1. Ba₆Sr₁₂Ca (space group R3̄, #148): r²SCAN Bader partial charge averaged over Ba sites 0.27 e, Bader partial charge averaged over Sr sites -0.03 e, Bader partial charge averaged over Ca sites -1.23 e
2. fergusonite CeNbO₄: r²SCAN+U Bader partial charge averaged over Ce sites 2.24 e, Bader partial charge averaged over Nb sites 2.78 e, Bader partial charge averaged over O sites -1.25 e
3. La₃Zn₈Al₃ (space group Immm, #71): r²SCAN Bader partial charge averaged over La sites 1.39 e, Bader partial charge averaged over Zn sites -0.59 e, Bader partial charge averaged over Al sites 0.20 e
4. TiTe (space group P-6m2): r²SCAN Bader partial charge averaged over Ti sites 1.21 e, Bader partial charge averaged over Te sites -1.21 e
5. Sc₅CSe₂ (space group Pbam, #55): r²SCAN Bader partial charge averaged over Sc sites 1.19 e, Bader partial charge averaged over C sites -2.47 e, Bader partial charge averaged over Se sites -1.75 e
6. HfZrFeRh (space group F4̄3m, #216): r²SCAN Bader partial charge averaged over Hf sites 1.42 e, Bader partial charge averaged over Zr sites 1.46 e, Bader partial charge averaged over Fe sites -0.98 e, Bader partial charge averaged over Rh sites -1.90 e
7. CuNi3Se4 (space group P-4m2): r²SCAN Bader partial charge averaged over Cu sites 0.48 e, Bader partial charge averaged over Ni sites 0.45 e, Bader partial charge averaged over Se sites -0.46 e
8. Ca₄Pt₃Au (space group Pmm2, #25): r²SCAN Bader partial charge averaged over Ca sites 1.39 e, Bader partial charge averaged over Pt sites -1.47 e, Bader partial charge averaged over Au sites -1.17 e
9. C₁₄H₁₀N₂NiO₄S₄ (space group P1̄, #2): r²SCAN+rVV10 Bader partial charge averaged over N sites -1.38 e, Bader partial charge averaged over H sites 0.22 e, Bader partial charge averaged over Ni sites 0.56 e, Bader partial charge averaged over C sites 0.39 e, Bader partial charge averaged over O sites -1.19 e, Bader partial charge averaged over S sites -0.16 e
10. C₁₂H₄Br₄O₂ (space group P2₁/c, #14): r²SCAN+rVV10 Bader partial charge averaged over C sites 0.15 e, Bader partial charge averaged over H sites 0.14 e, Bader partial charge averaged over O sites -1.17 e, Bader partial charge averaged over Br sites -0.01 e
11. CaThRh₄ (space group F4̄3m, #216): r²SCAN Bader partial charge averaged over Ca sites 1.31 e, Bader partial charge averaged over Th sites 1.65 e, Bader partial charge averaged over Rh sites -0.74 e
12. HfV2O7 (space group Pa-3): r²SCAN Bader partial charge averaged over Hf sites 2.81 e, Bader partial charge averaged over V sites 2.33 e, Bader partial charge averaged over O sites -1.07 e
13. Pt₅HgP (space group P4/mmm, #123): r²SCAN Bader partial charge averaged over Pt sites -0.15 e, Bader partial charge averaged over Hg sites 0.37 e, Bader partial charge averaged over P sites 0.38 e
14. NaGdO₂ (space group I4₁/amd, #141): r²SCAN Bader partial charge averaged over Na sites 0.85 e, Bader partial charge averaged over Gd sites 2.08 e, Bader partial charge averaged over O sites -1.46 e
15. Nb10Ge7 (space group P-31m): r²SCAN Bader partial charge averaged over Nb sites 0.83 e, Bader partial charge averaged over Ge sites -1.19 e
16. Fe₁₄ZnSi (space group P4/mmm, #123): r²SCAN Bader partial charge averaged over Fe sites 0.03 e, Bader partial charge averaged over Zn sites -0.09 e, Bader partial charge averaged over Si sites -0.36 e
17. CsBaNpO₄ (space group I4mm, #107): r²SCAN+U Bader partial charge averaged over Cs sites 0.82 e, Bader partial charge averaged over Ba sites 1.59 e, Bader partial charge averaged over Np sites 2.62 e, Bader partial charge averaged over O sites -1.26 e
18. ordered Ag₂Se₀.₅S₀.₅ (space group I4₁md, #109): r²SCAN+rVV10 Bader partial charge averaged over Ag sites 0.31 e, Bader partial charge averaged over Se sites -0.53 e, Bader partial charge averaged over S sites -0.72 e
19. Cr₂(PO₄)(P₂O₇) (space group C2/c, #15): r²SCAN+U Bader partial charge averaged over Cr sites 2.09 e, Bader partial charge averaged over P sites 3.90 e, Bader partial charge averaged over O sites -1.44 e
20. Fe₅Pd₆Au (space group Immm, #71): r²SCAN Bader partial charge averaged over Fe sites 0.65 e, Bader partial charge averaged over Pd sites -0.46 e, Bader partial charge averaged over Au sites -0.48 e
21. BaSrAs3 (space group Cmmm): r²SCAN+rVV10 Bader partial charge averaged over Ba sites 1.30 e, Bader partial charge averaged over Sr sites 1.40 e, Bader partial charge averaged over As sites -0.90 e
22. NaCl-type CuCl: r²SCAN Bader partial charge averaged over Cu sites 0.68 e, Bader partial charge averaged over Cl sites -0.68 e
23. La2PtAuZn4 (space group Amm2): r²SCAN Bader partial charge averaged over La sites 1.47 e, Bader partial charge averaged over Pt sites -1.43 e, Bader partial charge averaged over Au sites -1.24 e, Bader partial charge averaged over Zn sites -0.07 e
24. Pt9AgZn2 (space group P4/mmm): r²SCAN Bader partial charge averaged over Pt sites -0.22 e, Bader partial charge averaged over Ag sites 0.35 e, Bader partial charge averaged over Zn sites 0.83 e
25. CeNiSn₂ (space group Cmcm, #63): r²SCAN Bader partial charge averaged over Ce sites 1.45 e, Bader partial charge averaged over Ni sites -0.66 e, Bader partial charge averaged over Sn sites -0.40 e
26. TiSnS2 (space group R-3m): r²SCAN Bader partial charge averaged over Ti sites 1.76 e, Bader partial charge averaged over Sn sites 0.41 e, Bader partial charge averaged over S sites -1.09 e
27. In2TiO3 (space group Pnma): r²SCAN+U Bader partial charge averaged over In sites 0.76 e, Bader partial charge averaged over Ti sites 2.30 e, Bader partial charge averaged over O sites -1.27 e
28. Y(BH₄)₃ (space group Fm3̄c, #226): r²SCAN Bader partial charge averaged over Y sites 2.16 e, Bader partial charge averaged over B sites 1.81 e, Bader partial charge averaged over H sites -0.63 e
29. Ba₂Zn₃ (space group R3̄m, #166): r²SCAN Bader partial charge averaged over Ba sites 1.14 e, Bader partial charge averaged over Zn sites -0.76 e
30. K₃DyV₂O₈ (space group P3̄m1, #164): r²SCAN Bader partial charge averaged over K sites 0.87 e, Bader partial charge averaged over Dy sites 2.24 e, Bader partial charge averaged over V sites 2.24 e, Bader partial charge averaged over O sites -1.17 e
31. SrCaCu (space group Cmcm): r²SCAN Bader partial charge averaged over Sr sites 0.64 e, Bader partial charge averaged over Ca sites 0.73 e, Bader partial charge averaged over Cu sites -1.37 e
32. ErFe₂Si₂ (space group I4/mmm, #139): r²SCAN Bader partial charge averaged over Er sites 1.60 e, Bader partial charge averaged over Fe sites 0.04 e, Bader partial charge averaged over Si sites -0.84 e